Computed values

At the HSE06 level, a neutral Sr-on-Ca antisite (Sr_Ca) in intermetallic SrCa3Pt [Pm-3m] (vs. pure elements, 40 atoms/cell) (remark: doubtful: it includes the strain energy of another functional's geometry) shows an E_form of 0.2 eV.
At the r2SCAN level, a neutral Ru vacancy (V_Ru) in RuAgF6 (ruthenium silver fluoride) [R-3] (vs. pure elements, 32 atoms/cell) shows an E_form of 10.1 eV.